Task: estimate the r2SCAN+rVV10 result for (1-ethyl-1,4-cyclohexadiene)(ethylbenzene)ruthenium adsorbed on amorphous Al₂O₃ with 7.2 OH/nm² (surface cell area 1.11 nm²) (remark: one patch of a glass that a learned potential made; the slab has a lower form).
Answer: shortest H–Al distance between the molecule and the surface (H in the molecule, Al in the surface) 2.75 angstrom and Bader charge of the adsorbate 0.02 e